[r2SCAN+SOC] trigonal ordered Cd₀.₂₅Hg₀.₅Zn₀.₂₅Te (P3m1): volume = 33.5 Å³/atom
[r2SCAN meta-GGA] orthorhombic ScHf₄Ti (Amm2), biaxially strained by +1.2% in the (100) plane: volume = 22.0 Å³/atom
[r2SCAN+rVV10+SOC] tetragonal W₃Si₄ (I4/mmm): volume = 13.7 Å³/atom
[GGA-PBEsol] hexagonal Mn₂Ge (P6₃/mmc), biaxially strained by +1% in the (0001) plane: volume = 12.3 Å³/atom